La₂S₃(010) surface [Pnma, No. 62], thickness t = 6.1 Å | DFT-LDA | mean distance to the nearest neighbour: 2.758 Å | distance between the film's outermost nuclei: 5.290 Å | shortest distance between two atoms: 2.667 Å
TiAgAl2 [P4/mmm], (110) surface, 8.1 Å film | DFT (PBEsol) | mean distance to the nearest neighbour: 2.747 Å | distance between the film's outermost nuclei: 6.163 Å | shortest distance between two atoms: 2.727 Å
cubic AlP(110) surface, thickness t = 11.7 Å | DFT (PBE) | mean distance to the nearest neighbour: 2.357 Å | distance between the film's outermost nuclei: 10.10 Å | shortest distance between two atoms: 2.332 Å
Ac [Fm-3m], (110) surface, 11.7 Å film | r2SCAN meta-GGA | mean distance to the nearest neighbour: 3.897 Å | distance between the film's outermost nuclei: 9.832 Å | shortest distance between two atoms: 3.863 Å